DD-RSH-CAM predicts that trigonal Ba2SrTe3 (P-3m1) has a calculated smallest direct gap of 3.195 eV. vdW-DF-cx predicts that K2NiF4-type La2NiO4 (under +3.6% shear between [100] and [001]) (remark: not the ground state) has a magnetic moment of 0.1 μB per atom. LDA gives FeAu2Ag6 (C2/m) a magnetic moment of 0.3 μB per atom. LDA gives C16H8Te3 (P212121) (remark: doubtful) an electron effective mass of 7.40 electron masses. rVV10 predicts that tetragonal NiPd2 (I4/mmm) (ferromagnetic order) has a formation energy of 0.0 eV per atom. MACE-MPA-0 (machine-learned potential) gives tetragonal Sc2Zn (I4/mmm) a lowest optical phonon at the zone centre (negative if imaginary) of 141.1 cm⁻¹. optB88-vdW predicts that tetragonal AlN4PZn2 (I-4) has a hole mass (harmonic mean over directions) of 1.165 m_e. MGGAC predicts that Co3AuN (P-4m2) (remark: not the ground state) has a largest spin moment on one atom of 1.662 μB. HSE03 predicts that orthorhombic AlGaSe3 (Pmm2) has a calculated smallest direct gap of 1.694 eV. LDA gives rhombohedral C12H12CrO6 (R3) (remark: doubtful: the result may have an error that comes from the set-up or the analysis) an electron effective mass of 3.47 electron masses. rSCAN predicts that tetragonal yttrium oxytelluride (I4/mmm) (under biaxial strain of +2% in the (110) plane, other dimensions fixed) has a hole mass (harmonic mean over directions) of 0.442 m_e, an energy relative to the unstrained cell of 9.010 meV/atom and a mean in-plane stress, positive in tension of 3.713 GPa. r²SCAN predicts that trigonal Co3SiTi2 (P-3m1) has a density of states within about 0.2 eV of the Fermi level of 0.264 states/eV per atom, a spin polarisation near the Fermi level of 99.67 % and a largest spin moment on one atom of 1.324 μB.